Calculated properties

compound & space group & case & theory & remark & result \\
\hline
bcc Mo Σ5 (310)[001] symmetrical tilt grain boundary with Sn impurity & - & A = 0.78 nm² per solute & r2SCAN meta-GGA & this method missed its lab check & segregation energy from a substitutional site in bulk Mo (negative if bound) (most stable site) -0.65 eV \\
vacant O site near the interface of SiO$_{2}$ on the (001) surface of Si$_{0.5}$Ge$_{0.5}$ strained to Si & - & at a depth of 4.5 Å in amorphous SiO$_{2}$ from interface 2, 2-fold coordinated by Si & HSE06 hybrid DFT & one site in one model; one charge is only metastable; not converged with the cell's size; this method missed its lab check & transition level above valence band of amorphous SiO2 (+2/0) 3.01 eV; transition level below conduction band of amorphous SiO2 (+2/0) 4.46 eV \\
KHg2-type Al$_{2}$Sr & - & r2SCAN-relaxed structure, a < c < b & PBEsol + Boltzmann transport with a constant mean free path & not checked against measurements & transverse orbital magnetoresistance Δρ/ρ (averaged over three axes, with field times mean free path at 100 T nm) 2.6 %; transverse orbital magnetoresistance Δρ/ρ (averaged over three axes, with field times mean free path at 1000 T nm) 100 %; longitudinal orbital magnetoresistance Δρ/ρ (averaged over three axes, with field times mean free path at 100 T nm) 0.74 %; longitudinal orbital magnetoresistance Δρ/ρ (averaged over three axes, with field times mean free path at 1000 T nm) 15 % \\
amorphous indium zinc oxide (In:Zn = 5:1 in atomic ratio) with interstitial hydrogen & - & charge state +1, H forms a hydroxyl on an O with three In neighbours (2.18, 2.29, 2.56 Å), nearest other O 1.98 Å from H & r2SCAN meta-GGA & a learned potential made the glass; this method's wavenumbers just missed their lab check & harmonic O-H stretch wavenumber 3543 cm-1; O-H bond length 0.975 Å; Bader charge of H 0.60 e \\
hydroxylated wurtzite ZnO(0001), with 5.6 bridging OH per nm² & - & F atom (in F5W; bonded to W, and to Zn of the surface) of the adsorbed product of the step O-H* + WF6 → O-WF5* + HF, coverage 0.92 per nm² & PBEsol ΔSCF on r2SCAN+rVV10 geometries & its lab check passed, but had no case like this; the slab has an unscreened polarization field; the slab's own field lowers the top's lines by roughly 0.2 eV against the substrate's; the product may have lower forms & core-level F 1s binding energy (from the vacuum level of the adsorbate-free surface, calibrated to one measured line) 687.64 eV \\
random wurtzite Ga0.833In0.167N alloy & - & - & r2SCAN meta-GGA & - & lattice constant a 3.243 Å; lattice constant c 5.272 Å; mean Ga-N bond length 1.958 Å; mean In-N bond length 2.124 Å \\
F_ads on free-standing monolayer puckered SnS & - & - & HSE06 hybrid DFT & not checked against measurements & formation energy when neutral (from F2 gas) -2.14 eV \\
a-InGaZnO (In:Ga:Zn = 1:3:2) & - & O atom (bonded to 1 In, 1 Ga and 2 Zn at 1.93 to 2.32 Å), undefected host, quenched structure no. 1 & HSE06 on r2SCAN geometries & such values missed their lab check; a learned potential made the glass & quadrupole coupling C_Q of ¹⁷O -4.50 MHz \\
wurtzite Al0.67Sc0.33N with Y on 8.33% of the cation sites & - & (0001) film at -1% biaxial strain, one quasi-random Al28Sc16Y4N48 cell, lowest unconstrained path found for polarization reversal in 48 formula units & HSE06 on r2SCAN+rVV10 geometries & - & theoretical band gap (at the transition state) 4.09 eV \\
gas-phase formation of Al(SiH$_{3}$)(CH$_{3}$)$_{2}$ and SiH$_{3}$Cl from Al(CH$_{3}$)$_{2}$Cl and Si$_{2}$H$_{6}$ by silylation & - & - & PW6B95-D3(BJ)//ωB97X-D3(BJ) & not checked against measurements & reaction enthalpy at 298 K 83.0 kJ/mol \\
clean C54-TiSi$_{2}$(001) surface & - & full inhibitor layer of butanal (bound by butanal → C4H7O* + H*), lateral cell area 1.57 nm², 3.8 molecules per square nanometre & r2SCAN+rVV10 & this method missed its lab check on layers' densities and losses; the slab has a lower form & mean reaction energy per molecule -1.68 eV; reaction energy of putting back the most weakly held molecule -1.10 eV \\
Cu2Sb & P4/nmm & - & RPBE + Boltzmann transport & the same calculation in r2SCAN missed its lab check & phonon-limited resistivity at 295 K (along a) 11.6 μΩ cm; phonon-limited resistivity at 295 K (along c) 13.3 μΩ cm; phonon-limited resistivity at 295 K (averaged over directions) 12.1 μΩ cm \\